Simulation summary

Ag2ZnSnS3Te [No. 1] was studied in DFT-HSE06, where its calculated largest energy gap near the Fermi level equals 0.891 eV and its calculated highest occupied to lowest unoccupied eigenvalue gap equals 0.891 eV.
Within DFT-HSE06, Si on the P site (next to 3 B and 1 Ga) in GaB2P2Sb [No. 156] (1/8 substitution) is found to have a calculated largest energy gap near the Fermi level of 0.690 eV and a calculated highest occupied to lowest unoccupied eigenvalue gap of 0.000 eV.
Cl on the O site in a sheet of TeO3 (tellurium trioxide) (1/24 substitution) was studied in HSEsol, where its calculated largest energy gap near the Fermi level equals 3.746 eV and its calculated highest occupied to lowest unoccupied eigenvalue gap equals 0.000 eV.
Within DFT-HSE06, Co on the Ta site in fergusonite lutetium tantalate [No. 15] (1/4 substitution) is found to have a calculated largest energy gap near the Fermi level of 1.902 eV, a calculated highest occupied to lowest unoccupied eigenvalue gap of 1.902 eV, a total magnetization of the cell of 2 μ_B and a highest spin magnetic moment among all atomic sites of 0.942 μ_B.